Calculated properties

We ran LDA on the (110) surface of PtSbSe [P213] and found that its work function φ is 5.2 eV.

When the (110) facet of Hf$_{2}$Zr$_{2}$CuAu [P4/mmm, #123] is calculated with r2SCAN, the work function φ is 3.9 eV.

We ran r2SCAN on the (10-10) facet of NbC [P6$_{3}$/mmc, #194] and found that its work function φ is 3.9 eV. Measurements on NbC (Fm-3m) find a work function of 4.02 eV (298 K).

We ran r2SCAN on the (301) surface of TaReB [Pmma] and found that its work function φ is 4.4 eV.